* 4H-SiC [P63mc], Hf on C's site, 4H polytype, hexagonal (h) C site, neutral, Hf relaxed off the site, like an interstitial beside a vacancy, 1e20 defects/cm³, averaged over directions: HSE06 (partly with r2SCAN force constants) + T-matrix and Boltzmann transport (remark: the same calculation in r2SCAN missed its lab check; from a small supercell, whose images affect the defect strongly) κ$_{lat}$ at 300 K with the defects modeled as pure mass disorder 140 W m-1 K-1, lattice thermal conductivity at 300 K with defect scattering from force-constant changes only 177 W m-1 K-1